HISS+SOC gives the tetragonal BiBaS2F(100) surface (P4/nmm, no. 129) (10.5-Å-thick slab) (remark: doubtful: it includes the strain energy of another functional's geometry) a specific surface energy of 0.5 J/m².
r2SCAN gives the rhombohedral Pd3Mo(11-20) surface (R-3m, no. 166) (8.2-Å-thick slab) a specific surface energy of 2.0 J/m².
HSE03 gives the orthorhombic RhInO3(001) surface (Pnma, no. 62) (7.9-Å-thick slab) (remark: doubtful: it includes the strain energy of another functional's geometry) a specific surface energy of 1.6 J/m².
HSE06 gives the (11-20) surface of Mg2Cd2S3Te (R3m) (10.5 Å film) a specific surface energy of 0.4 J/m².